Calculated properties

According to HSE06+D3, (H3O)Fe2O(AsF5)(AsF6)3F2 (C2/m) has a calculated band gap of 4.56 eV. According to r2SCAN+U, Na2CoO3 (Cmc21) has a ρ_calc of 3.02 g/cm3 and an energy relative to competing phases of 64 meV per atom. According to r2SCAN, ZnAl2S4 (Fd-3m) has a total magnetic moment per atom of 0.00 μB per atom. At the PBEsol level, Cu3Sn (Pmma) shows a total magnetic moment per atom of 0.00 μB per atom. According to r2SCAN, Hf3TiN5 (Cm) has a total magnetic moment per atom of 0.00 μB per atom. At the r2SCAN+rVV10 level, BiAs (R-3m) shows a bulk modulus of 38 GPa. At the r2SCAN level, LiMgNi2Ti8N12 (C2/m) shows a ρ_calc of 4.77 g/cm3, an energy relative to competing phases of 70 meV per atom, a cohesive energy of 5.92 eV per atom and a total DOS at the Fermi energy of 0.18 per eV per atom. According to r2SCAN+rVV10, Mn2(CN2)S2 (C2/m) has an E_form of -0.47 eV per atom. At the r2SCAN+rVV10 level, ScVAsSe2 (C2/m) shows an E_form of -1.26 eV per atom. At the r2SCAN+rVV10 level, Ni2WO5 (P-1) shows a largest local moment of 1.62 μ_B, a saturation magnetisation μ_0M_s of 0.00 T and a ferromagnetic stabilization energy relative to the lowest competing magnetic order of -25 meV per magnetic atom. At the r2SCAN+U+rVV10 level, Co2B6O9F3(NO3) (P1) shows a ρ_calc of 3.12 g/cm3 and an energy relative to competing phases of 39 meV per atom. According to r2SCAN, BaSn2 (P-3m1) (element: Sn) has a span of ¹¹⁹Sn chemical isomer shifts among the tin sites of 0.00 mm/s and a quadrupolar splitting (QS) of tin-119 of 0.73 mm/s.